TaTiNbW4Cr (Cm)
functional: hybrid DFT (HSE06)
remark: doubtful: it includes the strain energy of another functional's geometry
mixing enthalpy with respect to R-3m TaNb2W4Cr and R-3m TaTi2W4Cr: -1.715 meV/atom